With Meep, on r²SCAN with the gap of VASP's G0W0 from r²SCAN, we obtain for rock-salt CoO [Fm-3m] (gap: G0W0, wavelength: 193, period: 100, width: 30, height: 150) an extinction ratio of the wire-grid polariser at a wavelength of 193 nm of 10.0 dB and an optical transmission through the wire-grid polarizer (WGP) at 193 nm of 26 %.
Calculations on Ag5Ba12K [Immm, no. 71] with Meep, on r²SCAN yield an extinction ratio of the wire-grid polariser at a wavelength of 193 nm of -2.1 dB and an optical transmission through the wire-grid polarizer (WGP) at 193 nm of 10 %.
With Meep, on PBEsol, we obtain for HgBiSb [Cm] (gap: HSE06, wavelength: 193, period: 100, width: 30, height: 150) an extinction ratio of the wire-grid polariser at a wavelength of 193 nm of 8.7 dB and an optical transmission through the wire-grid polarizer (WGP) at 193 nm of 24 %.
With Meep, on r²SCAN, we obtain for gamma-Ga an extinction ratio of the wire-grid polariser at a wavelength of 193 nm of 3.5 dB and an optical transmission through the wire-grid polarizer (WGP) at 193 nm of 26 %.
Calculations on monticellite (CaMgSiO4) [Pnma] with Meep, on r²SCAN with the gap of HSE06 yield an extinction ratio of the wire-grid polariser at a wavelength of 193 nm of 0.0 dB and an optical transmission through the wire-grid polarizer (WGP) at 193 nm of 96 %.
Calculations on Au3BaCd2 [Cmcm, no. 63] with Meep, on r²SCAN yield an extinction ratio of the wire-grid polariser at a wavelength of 193 nm of 6.1 dB and an optical transmission through the wire-grid polarizer (WGP) at 193 nm of 19 %.
With Meep, on r²SCAN, we obtain for Ge3MgSr2 [Pnma, no. 62] an extinction ratio of the wire-grid polariser at a wavelength of 193 nm of 11.5 dB and an optical transmission through the wire-grid polarizer (WGP) at 193 nm of 25 %.
With Meep, on r²SCAN, we obtain for Au2GePd8 [P4/mmm, no. 123] an extinction ratio of the wire-grid polariser at a wavelength of 193 nm of 11.5 dB and an optical transmission through the wire-grid polarizer (WGP) at 193 nm of 24 %.
Calculations on CaHgMg [Pnma, no. 62] with Meep, on r²SCAN yield an extinction ratio of the wire-grid polariser at a wavelength of 193 nm of 4.7 dB and an optical transmission through the wire-grid polarizer (WGP) at 193 nm of 20 %.
With Meep, on r²SCAN+rVV10, we obtain for Th4Co3Sb8 [P-4m2] an extinction ratio of the wire-grid polariser at a wavelength of 193 nm of 19.1 dB and an optical transmission through the wire-grid polarizer (WGP) at 193 nm of 30 %.
Calculations on Bi3In3Sn10 [P-62m, no. 189] with Meep, on r²SCAN+rVV10 yield an extinction ratio of the wire-grid polariser at a wavelength of 193 nm of 1.9 dB and an optical transmission through the wire-grid polarizer (WGP) at 193 nm of 30 %.
Calculations on perovskite CaO3Ti [Pnma, no. 62] (gap: G0W0, wavelength: 193, period: 100, width: 30, height: 150) with Meep, on r²SCAN with the gap of G0W0 from r²SCAN yield an extinction ratio of the wire-grid polariser at a wavelength of 193 nm of 30.3 dB and an optical transmission through the wire-grid polarizer (WGP) at 193 nm of 27 %.
With Meep, on r²SCAN, we obtain for Zr3NiH [Cmcm] an extinction ratio of the wire-grid polariser at a wavelength of 193 nm of 13.9 dB and an optical transmission through the wire-grid polarizer (WGP) at 193 nm of 26 %.
With Meep, on r²SCAN+U with the gap of HSE06, we obtain for LaCu2O4 [C2/c] an extinction ratio of the wire-grid polariser at a wavelength of 193 nm of 11.6 dB and an optical transmission through the wire-grid polarizer (WGP) at 193 nm of 46 %.
Calculations on CEr4Pb2 [I4/mmm, no. 139] with Meep, on r²SCAN yield an extinction ratio of the wire-grid polariser at a wavelength of 193 nm of 13.4 dB and an optical transmission through the wire-grid polarizer (WGP) at 193 nm of 29 %.
With Meep, on r²SCAN with the gap of HSE06, we obtain for MgO3Sn [Pnma, no. 62] an extinction ratio of the wire-grid polariser at a wavelength of 193 nm of 8.9 dB and an optical transmission through the wire-grid polarizer (WGP) at 193 nm of 59 %.
Calculations on MgMo2O4 [Fd-3m, no. 227] (gap: own, wavelength: 193, period: 100, width: 30, height: 150) with Meep, on r²SCAN+U yield an extinction ratio of the wire-grid polariser at a wavelength of 193 nm of 16.2 dB and an optical transmission through the wire-grid polarizer (WGP) at 193 nm of 28 %.
With Meep, on r²SCAN with the gap of HSE06, we obtain for Bi2PbSe4 [R-3m, no. 166] an extinction ratio of the wire-grid polariser at a wavelength of 193 nm of 6.5 dB and an optical transmission through the wire-grid polarizer (WGP) at 193 nm of 21 %.
With Meep, on r²SCAN+U with the gap of HSE06, we obtain for BiMnO3 [C2/c, no. 15] an extinction ratio of the wire-grid polariser at a wavelength of 193 nm of 35.8 dB and an optical transmission through the wire-grid polarizer (WGP) at 193 nm of 18 %.
With Meep, on r²SCAN with the gap of HSE06, we obtain for GeSiTe3 [P-1] an extinction ratio of the wire-grid polariser at a wavelength of 193 nm of 23.4 dB and an optical transmission through the wire-grid polarizer (WGP) at 193 nm of 29 %.
Calculations on GaGd3O6 [Cmc21, no. 36] with Meep, on r²SCAN with the gap of HSE06 yield an extinction ratio of the wire-grid polariser at a wavelength of 193 nm of 11.2 dB and an optical transmission through the wire-grid polarizer (WGP) at 193 nm of 43 %.
With Meep, on r²SCAN, we obtain for Mg2InGe2 [P4/mbm] an extinction ratio of the wire-grid polariser at a wavelength of 193 nm of 6.1 dB and an optical transmission through the wire-grid polarizer (WGP) at 193 nm of 27 %.
With Meep, on r²SCAN with the gap of HSE06, we obtain for GdO4V [I41/amd, no. 141] an extinction ratio of the wire-grid polariser at a wavelength of 193 nm of 28.9 dB and an optical transmission through the wire-grid polarizer (WGP) at 193 nm of 30 %.
Calculations on F6InNi [P-1, no. 2] (gap: G0W0, wavelength: 193, period: 100, width: 30, height: 150) with Meep, on r²SCAN with the gap of VASP's G0W0 from r²SCAN yield an extinction ratio of the wire-grid polariser at a wavelength of 193 nm of 13.4 dB and an optical transmission through the wire-grid polarizer (WGP) at 193 nm of 46 %.
Calculations on Cu3Au-type InNi3 with Meep, on r²SCAN yield an extinction ratio of the wire-grid polariser at a wavelength of 193 nm of 16.6 dB and an optical transmission through the wire-grid polarizer (WGP) at 193 nm of 27 %.
Calculations on MnCo5Ga2 [I4/mmm] with Meep, on r²SCAN yield an extinction ratio of the wire-grid polariser at a wavelength of 193 nm of 24.1 dB and an optical transmission through the wire-grid polarizer (WGP) at 193 nm of 29 %.
Calculations on Al7Co2Fe2 [C2/m, no. 12] with Meep, on r²SCAN yield an extinction ratio of the wire-grid polariser at a wavelength of 193 nm of 18.6 dB and an optical transmission through the wire-grid polarizer (WGP) at 193 nm of 36 %.
With Meep, on r²SCAN+rVV10 with the gap of G0W0 from r²SCAN, we obtain for GeIn4Sb2Te [I-42m, no. 121] (gap: G0W0, wavelength: 193, period: 100, width: 30, height: 150) an extinction ratio of the wire-grid polariser at a wavelength of 193 nm of 11.1 dB and an optical transmission through the wire-grid polarizer (WGP) at 193 nm of 28 %.
With Meep, on r²SCAN, we obtain for Cu5FeSc6 [Immm, no. 71] (gap: HSE06, wavelength: 193, period: 100, width: 30, height: 150) an extinction ratio of the wire-grid polariser at a wavelength of 193 nm of 19.1 dB and an optical transmission through the wire-grid polarizer (WGP) at 193 nm of 30 %.
With Meep, on r²SCAN, we obtain for BaInZn [C2/m, no. 12] an extinction ratio of the wire-grid polariser at a wavelength of 193 nm of 3.4 dB and an optical transmission through the wire-grid polarizer (WGP) at 193 nm of 20 %.
With Meep, on r²SCAN, we obtain for BNi4Y [P6/mmm, no. 191] an extinction ratio of the wire-grid polariser at a wavelength of 193 nm of 15.8 dB and an optical transmission through the wire-grid polarizer (WGP) at 193 nm of 26 %.
Calculations on BeCdN4Si2 [I-4, no. 82] with Meep, on r²SCAN with the gap of HSE06 yield an extinction ratio of the wire-grid polariser at a wavelength of 193 nm of 18.6 dB and an optical transmission through the wire-grid polarizer (WGP) at 193 nm of 25 %.